Simulation summary

DFT (PBEsol) gives the (10-10) surface of Y2MnGa3 [P63/mmc] (9.5 Å film) a density of states within about 0.2 eV of the Fermi energy of 0.763 states/eV per atom, a spin polarization P close to the Fermi level of -15.74 % and a maximum spin magnetic moment on a single atom of 2.970 μB.
DFT (PBEsol) gives the (001) surface plane of LaY4P5 [Immm, #71] (10.0 Å slab) a work function Φ of 3.8 eV.
TM predicts that neutral hydrogen at an interstitial site in Mg4RhCu3 [P4/mmm, #123] (32-atom host supercell, chemical potentials taken from the elemental phases) (remark: doubtful: it includes the strain energy of another functional's geometry) has a formation energy E_f of -0.1 eV.
r2SCAN+SOC gives a neutral hafnium-on-titanium antisite defect in Hf3NbTi2C6 [C2/m, #12] (24-atom host supercell, chemical potentials taken from the elemental phases) (remark: doubtful: it includes the strain energy of another functional's geometry) a formation energy E_f of -0.2 eV.
r2SCAN meta-GGA predicts that the (110) surface plane of half-Heusler YbPtSb (11.5 Å slab) (remark: doubtful) has a density of states within about 0.2 eV of the Fermi energy of 5.561 states/eV per atom.
r2SCAN+D3(BJ)-ATM+SOC gives the (11-20) surface of In3Ga2PSb4 [R3m] (8.8 Å film) (remark: doubtful: it includes the strain energy of another functional's geometry) a surface energy of 0.5 J/m^2.
HSE06 hybrid DFT predicts that a neutral ruthenium-on-lanthanum antisite defect in SrLaRu2Si2 [P4mm, #99] (cell size N_atoms = 24) has a density of states within about 0.4 eV of the Fermi energy of 0.516 states/eV per atom.
rVV10 predicts that CaC6 [P63/mmc, #194] (remark: doubtful: it includes the strain energy of another functional's geometry) has a ΔHf of -0.2 eV atom⁻¹.
rVV10 predicts that a neutral Te-on-In antisite (site 4 of 4) in In4Ga4Se7Te [P1] (32-atom cell) has a net magnetic moment of the simulation cell (spin only) of 0.999 μB and a maximum spin magnetic moment on a single atom of 0.297 μB.
PET-OMat-S (machine-learned potential) predicts that ordered Zr2.5Ti0.5Ir [P-4m2, #115] (remark: doubtful: the cell and its end members may not have kept one structure) has an alloy formation enthalpy from the Pm-3n parent compounds Ti3Ir and Zr3Ir of 23.09 meV per atom.
GAM predicts that the (001) surface plane of Pt4Cu5 [I4/mmm, #139] (7.6 Å slab) (remark: doubtful: it includes the strain energy of another functional's geometry) has a surface energy of 1.6 J/m^2.
r2SCAN meta-GGA gives Ti4Ag7Au [I4mm, #107] a ΔHf of -0.1 eV atom⁻¹.
HSE12s predicts that the (001) surface of FeTeO3F [P21/c] (12.3 Å film) (remark: not the ground state) has an ionization potential of 7.0 eV.
DFT (PBEsol) predicts that Ru3CoNi2 [Cm, #8] has a minimum optical phonon frequency ω_min at the Γ point (imaginary modes negative) of 145.5 cm⁻¹.
LMBJ gives lanthanum on the zirconium site in scheelite-type zirconium orthosilicate (site fraction 1/4) a net magnetic moment of the simulation cell (spin only) of 1 μB and a maximum spin magnetic moment on a single atom of 0.394 μB.
DFT-LDA predicts that gold on the nickel site in Y3NiAl3 [P-1, #2] (site fraction 1/4) (remark: doubtful: the average over energy may be far from the value at the Fermi level itself, and can even change the other way) has a density of states within about 0.4 eV of the Fermi energy of 0.942 states/eV per atom.
DFT-LDA predicts that indium on the silicon site (next to 9 Si, 4 Ti and 1 W) in Ti3WSi8 [C222, #21] (site fraction 1/16) has a density of states within about 0.4 eV of the Fermi energy of 0.338 states/eV per atom.
DFT (PBEsol) gives oxygen on the nitrogen site (next to 1 Ge and 3 Si) in ZrGe2Si3N8 [Imm2, #44] (site fraction 1/16) a calculated maximum bandgap in the neighbourhood of the Fermi energy of 1.738 eV and a calculated energy of the lowest unoccupied state relative to the highest occupied state of 0.000 eV.
DFT (PBEsol) predicts that a neutral barium vacancy defect in Ba2AuIn3Al4 [P-4m2, #115] (30-atom host supercell, chemical potentials taken from the elemental phases) has a formation energy E_f of 3.4 eV.
PET-MAD-S 1.6 (machine-learned potential) gives Ba2Pd6GaAs [R-3m, #166] a single-crystal elastic constant C44 of 16.90 GPa, an isotropic Poisson ratio (VRH) of 0.389, a longitudinal sound speed in the polycrystalline material of 3.871 km s⁻¹, a vt (polycrystal) of 1.648 km s⁻¹ and a Debye temperature from elastic wave velocities of 198.2 K.
DFT (PBEsol) gives aluminum on the indium site (site 2 of 3) in ordered In1.5Ga1.5BAs4 [Pm, #6] (site fraction 1/6) a calculated energy of the lowest unoccupied state relative to the highest occupied state of 0.000 eV.
HSE12s predicts that a neutral Pt vacancy (7-fold site) in Ba3Pt7Cu2 [R-3m] (36-atom cell) has a density of states within about 0.4 eV of the Fermi energy of 0.251 states/eV per atom.
HSE06 hybrid DFT predicts that the (001) surface of Mg3PdAu [Cmcm] (9.4 Å film) has a work function Φ of 4.1 eV.
r2SCAN meta-GGA gives the (110) surface plane of Sc3BiTe2 [I4/mmm, #139] (11.7 Å slab) a work function Φ of 3.5 eV.
r2SCAN+D3(BJ) gives phosphorus on the silicon site (site 3 of 6) in ordered Sn0.3Ge0.1Si0.6 [Cm, #8] (site fraction 1/18) a calculated energy of the lowest unoccupied state relative to the highest occupied state of 0.000 eV.
r2SCAN meta-GGA gives ZrPd4Zn5 [P4/mmm] a unit-cell parameter a of 3.082 Å and a c-axis lattice parameter of 15.55 Å.
DFT (PBEsol) predicts that Bi substituting for Sb in Hf10VSnSb4 [C2] (1 in 8) has an energy of substitution of 0.9 eV.
SOGGA gives a neutral Ru vacancy in TiRuGe [Pnma] (24-atom cell) a density of states within about 0.4 eV of the Fermi energy of 0.671 states/eV per atom.
optPBE-vdW predicts that manganese on the iron site in Zr2FePtSb2 [I-42d, #122] (site fraction 1/4) has an energy of substitution of 0.8 eV.
HSE06 hybrid DFT predicts that the (001) surface plane of Ca2MgO3 [Immm, #71] (9.8 Å slab) has an ionization potential of 4.1 eV.
HSE06+D3 gives a two-dimensional crystal of ordered W0.5Mo0.5S1.5Se0.5 [Pmc21, #26] (1 monolayer) a calculated bandgap energy of 2.3 eV.
r2SCAN meta-GGA predicts that the (11-20) surface plane of RbLi2BiCl6 [R-3, #148] (9.9 Å slab) (remark: doubtful: the cell's symmetry or starting geometry may have kept it from a lower structure) has an EA of 3.5 eV.